Simulation summary

Crystal; Symmetry; System; Method; Result
tetragonal CrN; I4/mmm, no. 139; Cd_Cr defect, 1 in every 16 substituted; r²SCAN; "density of states within about 0.4 eV of the Fermi level 0.372 states/eV per atom; spin polarisation near the Fermi level -9.77 %; net spin moment of the cell 3.464 μB; largest spin moment on one atom 2.453 μB"
monoclinic Rh9BiP5; P2, no. 3; far configuration; GGA-PBEsol; "density of states within about 0.4 eV of the Fermi level 0.425 states/eV per atom; interaction energy of the pair (negative for attraction) 0.224 eV"
cubic Sc6In2O; Fm-3m, no. 225; -; r²SCAN; lattice constant a 8.975 Å
monoclinic SrGe2Sb2; C2/m, no. 12; -; SevenNet-0 (machine-learned potential); bulk modulus 27 GPa
trigonal Au4Ga3Sn3; P3m1, no. 156; Cd_Ga defect (site 1 of 3), 16.7% Cd doping; GGA-PBEsol; density of states within about 0.4 eV of the Fermi level 0.350 states/eV per atom
tetragonal ordered IrGa0.2Al0.8; P4/mmm, no. 123; neutral V_Ir defect (site 1 of 3), supercell of 40 atoms; r2SCAN+D3(BJ)-ATM; density of states within about 0.4 eV of the Fermi level 0.218 states/eV per atom
(010) monoclinic KSnH surface; P21/m, no. 11; d_slab = 9.2 Å; r²SCAN; electron affinity 2.73 eV
ZnMoF6; -; Nb_Mo defect in a sheet, 1 in every 4 substituted; HSE; "calculated widest gap near the Fermi level 2.147 eV; calculated gap between filled and empty levels 0.103 eV; net spin moment of the cell 7 μB; largest spin moment on one atom 1.654 μB"
MgSc4PdCu2; R-3m; (11-20) surface, 4.7 Å film; GGA-PBEsol; surface energy 1.24 J/m2
tetragonal WCo2Al; P4/mmm, no. 123; Mo_W defect, 1 in every 8 substituted; r²SCAN; density of states within about 0.4 eV of the Fermi level 0.482 states/eV per atom
Sr3CaO4; Pm-3m; S substituting for O (next to 6 Sr), 1 in 16; r²SCAN; substitution energy 2.96 eV
(100) orthorhombic La5NiTe2 surface; Pbam, no. 55; d_slab = 4.0 Å; HISS; calculated band gap 0.00 eV